DFT results

| Compound | Symmetry | Case | Method | Remark | Result |
|---|---|---|---|---|---|
| Ba₂MnAs₂O₈ | P1̄ | - | DFT (r2SCAN) | - | largest atomic spin magnetic moment 4.303 μB |
| U₂O₂Te | I4/mmm | - | hybrid DFT (HSE06) | - | largest atomic spin magnetic moment 2.106 μB |
| Cs2MnCl6 | Fm-3m | (110) surface, 10.7 Å film | WC | - | largest atomic spin magnetic moment 2.925 μB |
| Ba2ZnO3 | C2/c | Mn substituting for Zn, 1 in 4 | WC | doubtful: differences from other cells or methods may come from unequal k-meshes, smearings or other settings | largest atomic spin magnetic moment 4.291 μB |
| BaNbRhO₆ (112̄0) | P312 | 5.3 Å thin film | DFT (LDA) | - | largest atomic spin magnetic moment 0.000 μB |
| Mn₃Sn₂S₂ | R3̄m | - | DFT-PBEsol | - | largest atomic spin magnetic moment 1.689 μB |
| LiZrMn₂Se₆ | P3̄m1 | - | HSE12s | - | largest atomic spin magnetic moment 4.251 μB |
| SrCoO₆At | P312 | neutral native oxygen interstitial, 27-atom simulation cell | TASK | doubtful: differences from other cells or methods may come from unequal k-meshes, smearings or other settings | largest atomic spin magnetic moment 1.219 μB |
| BaVRuO6 | P312 | (11-20) surface, 10.2 Å film | r2SCAN+D3(BJ)-ATM | not the ground state | largest atomic spin magnetic moment 1.189 μB |
| BaRhSbO₆ | P312 | - | vdW-DF-cx | - | largest atomic spin magnetic moment 1.010 μB |
| EuSnF7 | P21 | (001) surface, 8.1 Å film | PBEsol+SOC | - | largest atomic spin magnetic moment 5.910 μB; maximum absolute m_orb over all atomic sites 1.266 μB |
| V2Se3 | P-1 | (110) surface, 8.0 Å film | hybrid DFT (HSE06) | not the ground state; doubtful | largest atomic spin magnetic moment 2.399 μB |